compound & symmetry & functional & result \\
\hline
CsCN7 & P212121 & r²SCAN & elastic constant C11 17.5 GPa; elastic constant C12 9.8 GPa; elastic constant C13 8.2 GPa; elastic constant C22 34.6 GPa; elastic constant C23 6.7 GPa; elastic constant C33 12.6 GPa \\
hexagonal rubidium manganese bromide & P6_3cm, No. 185 & r2SCAN+U+rVV10 and HSE06 & elastic constant C11 34.1 GPa; elastic constant C12 12.5 GPa; elastic constant C13 11.2 GPa; elastic constant C33 33.4 GPa; elastic constant C44 3.1 GPa \\
rhombohedral Te2Se & R3m, No. 160 & r2SCAN+rVV10 and r2SCAN & elastic constant C11 68.6 GPa; elastic constant C12 22.0 GPa; elastic constant C13 14.1 GPa; elastic constant C33 32.2 GPa; elastic constant C44 6.8 GPa; elastic constant C14 -1.5 GPa \\
cubic ordered Mg0.25Cd0.75Se & P-43m, No. 215 & r2SCAN+rVV10 and r2SCAN & elastic constant C11 64.2 GPa; elastic constant C12 47.7 GPa; elastic constant C44 22.3 GPa \\
orthorhombic Cu2MgSiSe2S2 & Fmm2, No. 42 & r²SCAN & elastic constant C44 38.0 GPa; elastic constant C55 40.6 GPa; elastic constant C66 18.3 GPa \\
orthorhombic MgGaF5 & C222_1, No. 20 & r²SCAN & elastic constant C44 58.5 GPa; elastic constant C55 71.6 GPa; elastic constant C66 39.6 GPa \\
BaMg2Ga2N4 & Cm & r²SCAN & elastic constant C44 85.1 GPa; elastic constant C55 92.7 GPa; elastic constant C66 88.1 GPa; elastic constant C15 7.7 GPa; elastic constant C25 1.5 GPa; elastic constant C35 -10.2 GPa \\
defect chalcopyrite HgAl2Se4 & I-4 & r²SCAN & elastic constant C16 1.0 GPa \\